Computed values

BaCuSi2BS7 (P31), (10-11) surface | DFT (r2SCAN) (remark: may be polar) | γ$_{surf}$ 0.44 J/m²
ZnS(111)B (F$\bar{4}$3m) with a Sb(0001) (R$\bar{3}$m) overlayer, fit 3 | r2SCAN+rVV10 with HSE06 band edges (remark: this method failed a lab check: a barrier's change between two metals on one substrate) | electron Schottky barrier 2.17 eV | hole Schottky barrier 1.23 eV
Cs(100) (Im$\bar{3}$m)/SrTiO$_{3}$(100) (Pm$\bar{3}$m) | r2SCAN+rVV10 | shortest distance across the interface 2.90 Å | interfacial dipole energy -1.91 eV
P4mm PbTiO3(100) on F-43m TmNiSb(100) | r2SCAN+rVV10 | interface separation energy 1.68 J/m² | shortest distance across the interface 1.83 Å | interfacial dipole energy -0.0991 eV
Al$_{0.8}$Nd$_{0.2}$O$_{0.91}$N$_{0.39}$ in contact with GaN | dielectric-dependent PBE0 (remark: a learned potential made the glass; 4f levels left out) | calculated energy gap of the insulator 4.78 eV
SrSe(100) (Fm$\bar{3}$m)/SrS(100) (Fm$\bar{3}$m) | r2SCAN+rVV10 | interface separation energy 1.06 J/m² | shortest distance across the interface 3.05 Å | interfacial dipole energy 0.351 eV
Nb$_{2}$O$_{5}$(100) (C2/c) with a ScAl$_{3}$N$_{4}$(010) (Cm) [wurtzite (11-20)] overlayer | r2SCAN+rVV10 with HSE06 band edges | band offset VBM(ScAl$_{3}$N$_{4}$) − VBM(Nb$_{2}$O$_{5}$) 0.711 eV | band offset CBM(ScAl$_{3}$N$_{4}$) − CBM(Nb$_{2}$O$_{5}$) 1.64 eV
ML MoS$_{2}$ on a MoSi$_{2}$(110) electrode | r2SCAN+rVV10 | unrelaxed separation energy per unit area 0.805 J/m² | interlayer distance 2.65 Å | contact work function 4.16 eV | sheet-induced vacuum level shift 0.482 eV
ScSi on BeTe(001) | DFT (r2SCAN) | energy per unit interface area 0.250 J/m²
P-3m1 SnSe2(0001) on R-3m Bi2Te3(0001) | r2SCAN+rVV10 | interface separation energy 0.231 J/m² | shortest distance across the interface 3.62 Å | interfacial dipole energy 0.197 eV
ZnCdSe (31.25% Zn)/Cd$_{0.125}$Mg$_{0.875}$S$_{0.4375}$Se$_{0.5625}$ heterojunction (substrate: InP(001)) | HSE06+SOC | band offset CBM(Cd$_{0.125}$Mg$_{0.875}$S$_{0.4375}$Se$_{0.5625}$) − CBM(Zn$_{0.3125}$Cd$_{0.6875}$Se) 0.941 eV | band offset VBM(Zn$_{0.3125}$Cd$_{0.6875}$Se) − VBM(Cd$_{0.125}$Mg$_{0.875}$S$_{0.4375}$Se$_{0.5625}$) 0.882 eV | calculated energy gap of Zn$_{0.3125}$Cd$_{0.6875}$Se 1.56 eV | calculated energy gap of Cd$_{0.125}$Mg$_{0.875}$S$_{0.4375}$Se$_{0.5625}$ 3.38 eV
SrAl$_{4}$O$_{7}$(100) (C2/c)/CaAl$_{4}$O$_{7}$(100) (C2/c) | r2SCAN+rVV10 | interface separation energy 2.86 J/m² | shortest distance across the interface 1.74 Å | interfacial dipole energy -0.700 eV
ZnCr$_{4}$Se$_{3}$S (P$\bar{3}$1m) | DFT (r2SCAN) (remark: the magnetic order is undecided) | total magnetic moment per atom 0.00 μ_B/atom
HfGe on Si(001) | r2SCAN with HSE06 band edges | electron Schottky barrier 0.341 eV | hole Schottky barrier 0.778 eV
CoAl$_{2}$O$_{4}$(110) (Fd$\bar{3}$m) with a BP(110) (F$\bar{4}$3m) overlayer | r2SCAN+rVV10 with HSE06 band edges | band offset VBM(BP) − VBM(CoAl$_{2}$O$_{4}$) 1.40 eV | band offset CBM(BP) − CBM(CoAl$_{2}$O$_{4}$) -1.74 eV
Rh contact on CdSe(0001) | DFT (r2SCAN) | energy per unit interface area 1.03 J/m²